First-principles data

At the HSE06 level, the (11$\bar{2}$0) surface plane of ordered In$_{0.25}$Al$_{0.75}$P$_{0.25}$As$_{0.75}$ [#160] (8.1 Å thick film) shows a mean distance to the nearest neighbour of 2.421 Å, a distance between the film's outermost nuclei of 6.739 Å and a shortest distance between two atoms of 2.325 Å. At the PBEsol level, Ti3VC3 [Cmcm] shows a formation energy of -0.78 eV/atom. At the r2SCAN level, ordered Hf$_{0.25}$Zr$_{0.75}$PdGe [#6] shows an elastic Debye temperature of 380.0 K. At the HSE06 level, the Hf$_{Ti}$ defect (next to 2 Al and 10 Ti) in AlTi$_8$ [#139] (1 out of 24) shows a substitution energy of 0.25 eV. According to MACE-MPA-0 (machine-learned potential), the V$_{O}^{0}$ defect (site 1 of 6) in ordered Al$_2$Ge$_{0.5}$Si$_{0.5}$O$_5$ [#38] (48-site supercell, all Δμ = 0 relative to the elemental phases) has a formation energy of 6.44 eV. According to r2SCAN, the Pd$_{i}^{0}$ defect in Ga$_4$Pd$_3$IrLa$_2$ [#115] (30-atom host supercell) has a largest shift of a host atom of 0.483 Å. According to PBEsol, a (001) thin film of CoLaGe$_2$ (≈8 Å thick, Co → Fe substitution at the outermost Co sites) has a mean distance to the nearest neighbour of 2.562 Å, a height between the outermost atoms of 6.599 Å and a distance from a replaced site to the nearest atom of the rest of the film of 2.382 Å. At the PBEsol level, the (001) surface plane of HgP$_2$ [#96] (19.6 Å thick film) shows an ionization energy of 4.82 eV. According to PBEsol, the (110) surface plane of AuPd$_2$Hf$_2$ [#63] (9.3 Å thick film) has a work function of 3.83 eV. According to PBEsol, the (110) facet of orthorhombic Rb2KOCl [Cmcm] (11.8-Å-thick slab) has a theoretical band gap of 0.92 eV. At the HSEsol level, the (11-20) surface of rhombohedral BaBiO3 [R-3] (6.2 Å film) (remark: doubtful: it includes the strain energy of another functional's geometry) shows a surface energy of 0.68 J/m2. According to r²SCAN+D3(BJ), Sn$_4$Cu$_2$Au [#166] has a density of states within about 0.2 eV of the Fermi level of 0.372 states/eV per atom. According to HSE06, the (110) surface plane of ZnLa$_8$ [#139] (7.5 Å thick film) has a density of states within about 0.2 eV of the Fermi level of 1.004 states/eV per atom. At the AM05 level, AlZn$_3$Ca [#107] shows a density of states within about 0.4 eV of the Fermi level of 0.415 states/eV per atom. At the OFR2 level, the Ba$_{Sr}$ defect (site 3 of 3) in ordered Sr$_{0.75}$Ca$_{0.25}$FeO$_3$ [#38] (1 out of 6) (remark: doubtful: it includes the strain energy of another functional's geometry) shows a substitution energy of 0.45 eV. At the r2SCAN level, the Ti$_{Zr}$ defect in CuPd$_9$Zr$_2$ [#123] (1 out of 4) shows a substitution energy of 0.79 eV.